Calculated properties

Crystal & Case & Method & Remark & Thermochemical threshold at 0 K [eV] \\
\hline
the gas-phase dissociative ionization e⁻ + Ta(O)Me2 → TaMe2⁺ + O + 2 e⁻ & - & r2SCAN-D4//ωB97X-D3(BJ) & not checked against measurements & 14.92 \\
gas-phase dissociative ionization e⁻ + SiF3(dmae) → SiF3 + dmae⁺ (rearranged) + 2 e⁻ & dmae: 2-dimethylaminoethoxo & ωB97M-V//ωB97X-D3(BJ) & not checked against measurements & 10.49 \\
dissociative electron ionisation of an isolated HfH2Cl molecule into HfH2⁺, atomic chlorine and 2 outgoing electrons & - & ωB97M-V//ωB97X-D3(BJ) & not checked against measurements & 12.47 \\
C2H5⁻ formation from CF3CH2CH3 by gas-phase DEA with loss of neutral CF3 & parent molecule: 1,1,1-trifluoropropane & B2GP-PLYP-D3(BJ)//ωB97X-D3(BJ) & not checked against measurements & 4.55 \\
dissociative electron ionisation of an isolated GeI2 molecule into GeI⁺, atomic iodine and 2 outgoing electrons & - & PBE0-D3(BJ)//ωB97X-D3(BJ) & not checked against measurements & 9.99 \\
the gas-phase dissociative electron attachment e⁻ + C2F5CH2OH → CF3CFCH2OH + F⁻ & parent molecule: 2,2,3,3,3-pentafluoro-1-propanol & B2GP-PLYP-D3(BJ)//ωB97X-D3(BJ) & not checked against measurements & 1.59 \\
the gas-phase dissociative electron attachment e⁻ + PCl2(NHMe) → PCl2⁻ + NHMe & - & B2GP-PLYP-D3(BJ)//ωB97X-D3(BJ) & not checked against measurements & 1.75 \\
gas-phase ion-pair formation e⁻ + Ti(NMe2)(OH) → Ti(NMe2)⁺ + OH⁻ + e⁻ & - & ωB97M-V//ωB97X-D3(BJ) & not checked against measurements & 9.33 \\
dissociative electron ionisation of an isolated SiOF molecule into SiF⁺, atomic oxygen and 2 outgoing electrons & - & PBE0-D3(BJ)//ωB97X-D3(BJ) & not checked against measurements & 13.07 \\
gas-phase dissociative electron attachment e⁻ + HfCpCl → HfCl⁻ + Cp & - & CCSD(T)//ωB97X-D3(BJ) & not checked against measurements; a ground state's spin is unsure & 4.20 \\
dissociative ionization of gaseous TiF4(PH3) by electron impact to give TiF4 + PH3⁺ + 2 e⁻ & - & PBE0-D3(BJ)//ωB97X-D3(BJ) & not checked against measurements & 9.94 \\
gas-phase dissociative ionization e⁻ + Nb(NMe2)2 → Nb(NMe2)⁺ + NMe2 + 2 e⁻ & - & PBE0-D3(BJ)//ωB97X-D3(BJ) & not checked against measurements & 9.50 \\